bcc elemental iron in Im-3m, Pd_Fe center, on 1 of 32 sublattice sites by DFT-PBEsol -> substitution energy 0.74 eV
Mg2YCu2Ge2 in R-3m, Sn substituting for Ge, 1 in 8 by DFT-HSE06 (remark: doubtful: it includes the strain energy of another functional's geometry) -> substitution energy 0.43 eV
CuBS2 in I-42d, Mn substituting for Cu, 1 in 8 by DFT-HSE06 (remark: doubtful: it includes the strain energy of another functional's geometry) -> substitution energy 0.95 eV
BaCu3O4 in Cmmm, Ge substituting for Cu (site 2 of 2), 1 in 12 by MACE-MPA-0 (machine-learned potential) -> substitution energy -1.02 eV
Ti₄AuAsN₂ in P-6m2, Ge_As center, on 1 of 4 sublattice sites by DFT-HSE06 -> substitution energy 0.70 eV
LaSc2In3 in P4/mmm, Ta substituting for Sc, 1 in 8 by vdW-DF-cx (remark: doubtful: it includes the strain energy of another functional's geometry) -> substitution energy 2.30 eV
SrIn₂SnO₆ in R3, Rb_Sr center, on 1 of 4 sublattice sites by DFT-PBEsol -> substitution energy 5.30 eV
BeHg₃Zn₂Te₆ in Cm, Bi_Te center (next to 1 Hg and 3 Zn), on 1 of 18 sublattice sites by DFT-r2SCAN -> substitution energy 1.81 eV
ordered Sn₀.₂Si₀.₈C in Cm, N_C center (site 2 of 5), on 1 of 15 sublattice sites by DFT-PBEsol -> substitution energy -0.63 eV
ordered Ga₀.₅Al₀.₅BAs₂ in Amm2, Zn_Ga center, on 1 of 4 sublattice sites by DFT-r2SCAN -> substitution energy 0.40 eV
CsHg in P-1, Al_Hg center (7-fold site), on 1 of 16 sublattice sites by DFT-HSE06 -> substitution energy 1.16 eV
Ca₂PtGe₂ in C2/m, Sb_Ge center (4-fold site), on 1 of 12 sublattice sites by DFT-PBEsol -> substitution energy -0.10 eV
rhombohedral double perovskite Ba₂BiTaO₆, Sn_Ta center, on 1 of 4 sublattice sites by SevenNet-0 (machine-learned potential) -> substitution energy 5.22 eV
Cd₂HgSe₂Te in Cm, Sb_Se center (next to 2 Cd and 2 Hg), on 1 of 12 sublattice sites by DFT-PBEsol -> substitution energy 1.59 eV
Ag5Sn in R32, Cu substituting for Ag (next to 10 Ag and 2 Sn), 1 in 20 by r2SCAN+SOC (remark: doubtful: it includes the strain energy of another functional's geometry) -> substitution energy 0.38 eV
Hf₆CoP₂ in P31m, Nb_Hf center (14-fold site), on 1 of 18 sublattice sites by DFT-HSE06 -> substitution energy 0.04 eV
ordered Cd₀.₁₂₅Zn₀.₈₇₅S₀.₇₅Se₀.₂₅ in P1, Te_Se center (next to 4 Zn), on 1 of 4 sublattice sites by DFT-HSE06 -> substitution energy 0.86 eV
Ti₂CrRh₂CoAl₂ in P-4m2, Pt_Rh center (site 1 of 2), on 1 of 8 sublattice sites by DFT-PBEsol (remark: doubtful) -> substitution energy -0.21 eV
α-ferrous molybdate in C2/m, Co_Fe center (site 1 of 2), on 1 of 4 sublattice sites by DFT (LDA) (remark: doubtful: it includes the strain energy of another functional's geometry) -> substitution energy 0.74 eV
ZrNiCuAl in F-43m, Fe_Cu center, on 1 of 8 sublattice sites by DFT-r2SCAN (remark: doubtful) -> substitution energy 0.47 eV
ordered Cs₀.₇₅Na₀.₂₅Pb in P2₁/m, Sb_Pb center (5-fold site), on 1 of 16 sublattice sites by DFT-r2SCAN (remark: doubtful) -> substitution energy -0.01 eV
CaV₂O₅ in P2₁/m, Hf_Ca center, on 1 of 4 sublattice sites by vdW-DF-cx (remark: doubtful: it includes the strain energy of another functional's geometry) -> substitution energy 1.06 eV
SmPdP in P63/mmc, Cu substituting for Pd, 1 in 8 by DFT-PBEsol -> substitution energy 0.62 eV
Ti₂NbMoSe₈ in P1, S_Se center (site 1 of 4), on 1 of 32 sublattice sites by r2SCAN+D3(BJ) -> substitution energy -0.43 eV